r2SCAN+rVV10 run on Cs2CdGe4 in Imm2 finished: frequency of the lowest Γ-point optical mode = 23 cm^-1, maximum phonon frequency ω_max at Γ (with NAC) = 272 cm^-1